First-principles data

When Mn$_{3}$Na$_{2}$F$_{12}$ in #3 is calculated with r2SCAN+U (remark: the magnetic order is undecided), the net magnetic moment is 0.65 μB per atom.
We ran r2SCAN+D4 on Mo$_{2}$WSe$_{6}$ in #63 and found that its net magnetic moment is 0.00 μB per atom.
We ran HSEsol on WTlCsO$_{4}$ in #156 and found that its net magnetic moment is 0.00 μB per atom.
When MnTi$_{3}$N in #221 is calculated with GGA-PBE, the net magnetic moment is 0.47 μB per atom.
We ran r2SCAN+U+rVV10 on LiFeW3Cl12 in P2 and found that its net magnetic moment is 0.00 μB per atom.
When NiMn2O4 in Fdd2 is calculated with r2SCAN+U, the net magnetic moment is 0.00 μB per atom. In experiments on NiMn2O4 (phase not stated), the saturation moment per atom is 0.25 μB (4.2 K, cation distribution parameter y = 0.93).
We ran r²SCAN on ULu$_{2}$Ba$_{2}$RaO$_{9}$ in #164 and found that its net magnetic moment is 0.00 μB per atom.
When pyrargyrite (Ag$_{3}$SbS$_{3}$) is calculated with r²SCAN, the net magnetic moment is 0.00 μB per atom.
When NaBaLuCl6 in R3 is calculated with GGA-PBE, the net magnetic moment is 0.00 μB per atom.
When 1T-TaSe$_{2}$ is calculated with r2SCAN+rVV10, the net magnetic moment is 0.00 μB per atom.
We ran HSE on rock-salt YAs and found that its net magnetic moment is 0.00 μB per atom.
We ran r2SCAN+rVV10 on Zn$_{2}$TlLiSe$_{4}$ in #121 and found that its net magnetic moment is 0.00 μB per atom.